Simulation summary

When N on O's site next to P on Si's site in HfSiO4 (I41/amd) (charge -2, Cs symmetry) is calculated with PBEsol at r2SCAN's lattice, the phosphorus–nitrogen bond distance in the defect center is 1.573 Å.
We ran RPBE at r2SCAN's lattice on Ti_Si-P_Si in beta-silicon nitride (defect charge 0, C1 point symmetry) and found that its shortest P–N bond length at the defect is 1.591 Å.